Simulation summary

gas-phase reaction Hf(MeCp)2Me(OMe) → Hf(MeCp)2Me + OMe by PBE0-D3(BJ) => reactant Hf-O distance to the leaving group 1.934 angstrom, total Mayer-Wiberg bond order to the leaving ligand 0.99, relaxed force constant (1/compliance constant) of the scissile bond 313 N/m, atoms-in-molecules (AIM) charge on the leaving ligand in the reactant -0.66 e, electronic dissociation energy to unrelaxed fragments 491 kJ/mol